Computed values

HSE06 (relaxed in HSE06) run on H_i in a-InGaSnZnO (In:Ga:Sn:Zn = 2:1:1:2), number of atoms: 145, sample index: 6, Fermi level: CBM, reference: ½H₂ (remark: a learned potential made the glass; the activation energy is too high, to judge by measurements on In-Ga-Zn oxides) finished: formation energy of the most stable site plus percolation barrier for migration, charge +1 = 0.18 eV
HSE06 run on interstitial H in amorphous In-Sn-Zn-O with an In:Sn:Zn atomic ratio of 1:1:1, number of atoms: 150, sample index: 3, Fermi level: CBM, reference: ½H₂ (remark: a learned potential made the glass; the activation energy is too high, to judge by measurements on In-Ga-Zn oxides) finished: formation energy of the most stable site plus percolation barrier for migration, charge +1 = -0.19 eV
HSE06 (relaxed in HSE06) run on interstitial H in amorphous Sn-Zn oxide (Sn:Zn = 1:2), 154-atom sample no. 6, Fermi level at the conduction band minimum, against ½H2 (remark: a learned potential made the glass; the activation energy is too high, to judge by measurements on In-Ga-Zn oxides; the highest saddle's energy is only estimated) finished: formation energy of the most stable site plus percolation barrier for migration, charge +1 = 0.39 eV